Simulation summary

Within r²SCAN, Cl-for-Ru substitution at the Σ5 (210)[001] symmetric tilt grain boundary in RuAl of CsCl type (X_Ru substitutional at the GB, distance to GB plane 1.2 Å, one X atom per 1.19 nm²) (remark: not checked against measurements; the solute relaxes over 1 Å off that site) is found to have a segregation energy from a substitutional site in bulk RuAl (negative if bound) of -0.13 eV.